Calculated properties

At the r²SCAN level, Y₆Al₂O [Fm3̄m, cubic] shows a unit-cell parameter a of 9.565 angstrom.
At the PBEsol level, a bismuth-on-silicon substitution (BiSi) (next to 2 Co, 2 Ni and 1 Si) in Hf₂CoNi₃Si₄ [P4̄m2, tetragonal] (25% Bi substitution) shows a unit-cell parameter a of 3.736 angstrom, a lattice parameter c of 10.63 angstrom, an average bond length at the dopant site (5 nearest neighbors) of 2.684 angstrom and a change in cell volume per atom of 12.65 %.
According to r²SCAN, AgCu₂Zn₃ [P4/mmm, tetragonal] has a unit-cell parameter a of 2.836 angstrom and a lattice parameter c of 10.06 angstrom.
At the PBEsol level, a slab model of the (101̄1) surface of ZrB₂ (zirconium diboride) (film thickness ~13 Å) shows a unit-cell parameter a of 3.155 angstrom, a lattice constant b of 8.890 angstrom, an average nearest-neighbor distance ⟨dNN⟩ of 2.021 angstrom and a thickness excluding van der Waals radii of 11.21 angstrom.
At the r²SCAN level, CrAl [Imma] shows a unit-cell parameter a of 3.036 angstrom, a lattice constant b of 4.177 angstrom and a lattice parameter c of 8.172 angstrom.
According to r²SCAN, a germanium-on-aluminum substitution (GeAl) (next to 3 Cu and 3 Pt) in Pt₂NiCuAl₆ [P3m1, trigonal] (1 in every 24 substituted) has a unit-cell parameter a of 4.157 angstrom, a lattice parameter c of 10.10 angstrom, an average bond length at the dopant site (6 nearest neighbors) of 2.535 angstrom and a change in cell volume per atom of 0.165 %.
At the r²SCAN level, Pb₃Sn₂S₂Se₃ [R3m, rhombohedral] shows a unit-cell parameter a of 4.263 angstrom and a lattice parameter c of 52.50 angstrom.
At the r²SCAN level, Pd substituting for Pt in SrPt2GaAl [I-4m2] (1 in 10) shows a unit-cell parameter a of 4.229 angstrom, a lattice parameter c of 11.15 angstrom, an average bond length at the dopant site (5 nearest neighbors) of 2.597 angstrom and a change in cell volume per atom of 0.137 %.
According to r²SCAN, Cd₃Zn₄O₇ [Cm, monoclinic] has a unit-cell parameter a of 5.780 angstrom, a lattice constant b of 3.338 angstrom and a lattice parameter c of 19.78 angstrom.
According to r²SCAN, an atomically thin sheet of ordered WSe₀.₅Te₁.₅ has a unit-cell parameter a of 3.445 angstrom, a lattice constant b of 6.269 angstrom and a thickness excluding van der Waals radii of 3.933 angstrom.
According to PBEsol, Pb₃Sn₃S₄Se₂ [Cm, monoclinic] has a unit-cell parameter a of 7.212 angstrom, a lattice constant b of 4.164 angstrom, a lattice parameter c of 20.40 angstrom, a ρ of 6.852 g/cm3, an average nearest-neighbor distance ⟨dNN⟩ of 2.918 angstrom and a mean interatomic distance between selenium and its 6 nearest neighbouring atoms of 2.984 angstrom.
According to r²SCAN, a lithium-on-palladium substitution (LiPd) (4-fold site) in Pd₂Si (palladium silicide) [P31m, trigonal] (1 in every 18 substituted) has a unit-cell parameter a of 6.517 angstrom, a lattice parameter c of 3.431 angstrom, an average bond length at the dopant site (4 nearest neighbors) of 2.523 angstrom and a change in cell volume per atom of -0.461 %.
According to r²SCAN, LaIrPd [Imma, orthorhombic] has a unit-cell parameter a of 5.424 angstrom, a lattice constant b of 5.484 angstrom, a lattice parameter c of 7.798 angstrom, a ρ of 12.53 g/cm3, an average nearest-neighbor distance ⟨dNN⟩ of 2.884 angstrom and a mean interatomic distance between palladium and its 6 nearest neighbouring atoms of 2.732 angstrom.
At the PBEsol level, an indium-on-Cm substitution (InCm) in CmO₂ [Fm3̄m, cubic] (1 in every 8 substituted) shows a unit-cell parameter a of 5.334 angstrom, an average bond length at the dopant site (8 nearest neighbors) of 2.300 angstrom and a change in cell volume per atom of -1.309 %.
According to r²SCAN, InNbO₄ (indium niobate) [Pnc2, orthorhombic] has a unit-cell parameter a of 5.200 angstrom, a lattice constant b of 4.831 angstrom and a lattice parameter c of 5.808 angstrom.
According to r2SCAN+rVV10, a nickel-on-sulfur substitution (NiS) (site 4 of 8) in AsS₂ [P2₁, monoclinic] (1 in every 16 substituted) has a unit-cell parameter a of 7.227 angstrom, a lattice constant b of 9.717 angstrom, a lattice parameter c of 8.060 angstrom, an average nearest-neighbor distance at the doped site of 2.130 angstrom and a change in cell volume per atom of -0.540 %.
According to r²SCAN, Ta2WCo5 [Pmmm] has a unit-cell parameter a of 3.619 angstrom, a lattice constant b of 3.655 angstrom, a lattice parameter c of 7.592 angstrom, a ρ of 13.90 g/cm3, an average nearest-neighbor distance ⟨dNN⟩ of 2.547 angstrom and a mean interatomic distance between tungsten and its 12 nearest neighbouring atoms of 2.663 angstrom.
According to r²SCAN, a scandium-on-nickel substitution (ScNi) in ilmenite nickel titanate (25% Sc substitution) (remark: not the ground state) has a unit-cell parameter a of 5.054 angstrom, a lattice parameter c of 13.93 angstrom, an average bond length at the dopant site (6 nearest neighbors) of 2.108 angstrom and a change in cell volume per atom of 2.685 %.
According to PBEsol, TiCoSi [P21/m] has a unit-cell parameter a of 6.037 angstrom, a lattice constant b of 3.646 angstrom, a lattice parameter c of 10.34 angstrom, a ρ of 5.909 g/cm3, an average nearest-neighbor distance ⟨dNN⟩ of 2.368 angstrom and a conventional-cell β of 90.33 °.
At the r²SCAN level, a rhenium-on-copper substitution (ReCu) in stannite-type Cu₂ZnSiTe₄ (1 in every 10 substituted) shows a unit-cell parameter a of 6.005 angstrom, a lattice parameter c of 11.91 angstrom, an average bond length at the dopant site (4 nearest neighbors) of 2.565 angstrom and a change in cell volume per atom of 1.038 %.
According to r²SCAN, SrZn₃Ga₉ [P1̄, triclinic] has a unit-cell parameter a of 5.102 angstrom, a lattice constant b of 6.693 angstrom and a lattice parameter c of 8.024 angstrom.
At the PBEsol level, UAgCu₄ [F4̄3m, cubic] (remark: not the ground state) shows a unit-cell parameter a of 7.034 angstrom. When it is measured, a = 7.115 Å (AuBe5 type).
According to r²SCAN, an arsenic-on-antimony substitution (AsSb) in ordered In₀.₅Ga₀.₅P₀.₅Sb₀.₅ [P3m1, trigonal] (1 in every 9 substituted) has a unit-cell parameter a of 4.225 angstrom, a lattice parameter c of 6.955 angstrom, an average bond length at the dopant site (4 nearest neighbors) of 2.538 angstrom and a change in cell volume per atom of -1.278 %.
At the r²SCAN level, ordered Sn₀.₅Ge₀.₂₅Si₀.₂₅ [Pm, monoclinic] shows a unit-cell parameter a of 7.035 angstrom, a lattice constant b of 4.251 angstrom, a lattice parameter c of 7.449 angstrom, a ρ of 5.042 g/cm3, an average nearest-neighbor distance ⟨dNN⟩ of 2.563 angstrom and a conventional-cell β of 90.13 °.